Simulation summary

Formula; Case; Theory; Remark; Coating thickness t (highest atom of the surface before coating to highest atom of the monolayer, H ignored) [Å]
Au(111) (clean surface); ordered monolayer of the thiol C12H26S (R-SH → RS* + ½ H2, R = dodecyl), 3.92 molecules per nm², 2 per cell; rev-vdW-DF2; "this kind of calculation missed its lab check; without the metal adatoms that real thiolates bind; without the herringbone reconstruction"; 12.5
bare Co(0001); ordered monolayer of the phosphonic acid C11H25O3P (R-PO(OH)2 → RPO3H* + ½ H2, R = undecyl), 4.76 molecules per nm², 1 per cell; rev-vdW-DF2; this kind of calculation missed its lab check; 15.9
Ru(0001) (clean surface); ordered monolayer of the alkyne C14H26 (R-C≡CH → RCC* + ½ H2, R = dodecyl), 5.29 molecules per nm², 1 per cell; rev-vdW-DF2; this kind of calculation missed its lab check; 17.0
unmodified Cu₂O (111) surface; ordered monolayer of the thiol C2H6S (R-SH → RS* + H*, R = ethyl, H* on a surface anion), 3.23 molecules per nm², 1 per cell; rev-vdW-DF2; "this kind of calculation missed its lab check; a non-stoichiometric surface may be more stable; includes a rearrangement of the surface"; 2.8
Cu(111) (clean surface); ordered monolayer of the carboxylic acid C11H5F17O2 (R-COOH → RCOO* + ½ H2, R = 1H,1H,2H,2H-perfluorodecyl), 3.64 molecules per nm², 2 per cell; rev-vdW-DF2; this kind of calculation missed its lab check; 15.4
hydroxyl-covered (0001) plane of α-phase Al₂O₃ with 15.3 × 10¹⁴ bridging OH groups per cm²; ordered monolayer of the aminosilane C16H21NSi (O-H* + R-SiMe2(NMe2) → O-SiMe2R* + HNMe2, R = biphenyl-4-yl), 2.04 molecules per nm², 2 per cell; rev-vdW-DF2; this kind of calculation missed its lab check; 7.0
bare TiN(100); ordered monolayer of the amine C6H7N (R-NH2 → RNH2*, R = phenyl), 3.2 molecules per nm², 2 per cell; rev-vdW-DF2; this kind of calculation missed its lab check; 4.7
Ta(110) (clean surface); ordered monolayer of the thiol C12H26S (R-SH → RS* + ½ H2, R = dodecyl), 3.72 molecules per nm², 2 per cell; rev-vdW-DF2; this kind of calculation missed its lab check; 12.5